* ordered ZnSe0.5S0.5 in P6_3mc, P3m1 configuration, 50% heteroatomic pairs: PBE+D4 (remark: doubtful: it includes the strain energy of another functional's geometry) energy relative to the P3m1 order with 25% unlike pairs 0.362 meV/atom